PBEsol on HSE06 geometries run on monoclinic Ga2O3, lithium–iron complex (Li_Ga–Fe_Ga), charge -1, spin 2, on the Ga site with 4 O at a mean 1.84 Å and the Ga site with 6 O at a mean 2.00 Å, about C1 symmetry, nucleus: Fe with 6 O at 1.70 to 2.12 Å, part of the defect and with the most spin (remark: transition-metal guests' couplings missed their lab check; the orbital term is left out, and may be large) finished: ⁵⁷Fe isotropic HFC constant = -14.8 MHz, anisotropic ⁵⁷Fe hyperfine coupling constant b (A∥ = a + 2b) = -4.57 MHz